DFT results

## cubic KNa3U4O12 [Im-3, no. 204]
r²SCAN+U results
cell volume per atom: 14.6 Å^3/atom

## monoclinic Cs9I7 [C2/m, no. 12]
r2SCAN meta-GGA results
calculated band gap: 0.00 eV